Calculated properties

compound & symmetry & method & remark & result \\
\hline
Sb6WO12 & R-3 & MS0 & - & volume 16.5 Å³ per atom \\
rhombohedral Bi1 Na1 Se2 & R3m & PET-OMAD-S (machine-learned potential) & - & lowest optical phonon frequency at Γ (imaginary shown as negative) 75.20 cm-1 \\
tetragonal Ba1 F1 Mg1 Sb1 & P4/nmm & vdW-DF-C09 & - & volume 25.4 Å³ per atom \\
rhombohedral ordered BaSe$_{0.5}$Te$_{0.5}$ & R3m & HSE06 & - & computed direct band gap 3.006 eV; total energy with respect to the R$\bar{3}$m structure 86.35 meV/atom \\
orthorhombic Al3 As1 N1 P1 & Imm2 & r2SCAN-L & - & volume 17.0 Å³ per atom \\
rhombohedral Ca1 Ga1 Ge1 Pd1 & R3m & PET-MAD-S 1.6 (machine-learned potential) & without LO-TO splitting & maximum zone-center phonon frequency (no LO-TO splitting) 230 cm-1 \\
cubic Ag4 Ga1 Y1 & F$\bar{4}$3m & r²SCAN & - & volume 19.4 Å³ per atom \\
tetragonal Ga4 Pt1 Zn3 & P4/mmm & HSE06 & - & volume 16.2 Å³ per atom \\
rhombohedral ordered Cs$_{1.5}$Li$_{1.5}$Bi & R$\bar{3}$m & PBEsol & - & K$_{0}$ 12 GPa \\
cubic La1 Mg3 & Pm$\bar{3}$m & HSEsol & - & average DOS within approximately ±0.2 eV of the Fermi level 0.964 states/eV per atom; avg. Fermi velocity v$_{F}$ 3.723 10⁵ m/s \\
tetragonal Ge1 In1 S1 & P4/nmm & PBEsol & - & average DOS within approximately ±0.2 eV of the Fermi level 0.361 states/eV per atom \\
rhombohedral Cu1 Ir2 Sc4 & R$\bar{3}$m & r²SCAN & - & e-ph resistivity at 300 K (I ∥ ab) 21.58 μΩ cm; phonon-limited resistivity along the c axis at 300 K 24.70 μΩ cm; electron-phonon coupling constant λ 0.331; electronic mean free path at T = 300 K 6.213 nm \\